First-principles data

gaseous BCl2(OH), name: dichloro(hydroxy)borane by G0W0@ωB97X-D3(BJ)//ωB97X-D3(BJ) (remark: not checked against measurements) => binding energy of occupied level 9 (counted from the highest, with levels of like energy grouped) 20.1 eV, binding energy of occupied level 10 (counted from the highest, with levels of like energy grouped) 25.7 eV, binding energy of occupied level 11 (counted from the highest, with levels of like energy grouped) 26.4 eV, binding energy of occupied level 12 (counted from the highest, with levels of like energy grouped) 33.3 eV
gaseous SiOF(OH), name: fluoro(hydroxo)oxosilicon by G0W0@ωB97X-D3(BJ)//ωB97X-D3(BJ) (remark: not checked against measurements) => binding energy of occupied level 9 (counted from the highest, with levels of like energy grouped) 20.9 eV, binding energy of occupied level 10 (counted from the highest, with levels of like energy grouped) 29.2 eV, binding energy of occupied level 11 (counted from the highest, with levels of like energy grouped) 33.5 eV, binding energy of occupied level 12 (counted from the highest, with levels of like energy grouped) 38.8 eV
gaseous Se(OMe)2, name: dimethoxoselenium by G0W0@ωB97X-D3(BJ)//ωB97X-D3(BJ) (remark: not checked against measurements) => binding energy of occupied level 9 (counted from the highest, with levels of like energy grouped) 20.6 eV, binding energy of occupied level 10 (counted from the highest, with levels of like energy grouped) 22.6 eV, binding energy of occupied level 11 (counted from the highest, with levels of like energy grouped) 23.5 eV, binding energy of occupied level 12 (counted from the highest, with levels of like energy grouped) 31.0 eV, binding energy of occupied level 13 (counted from the highest, with levels of like energy grouped) 31.9 eV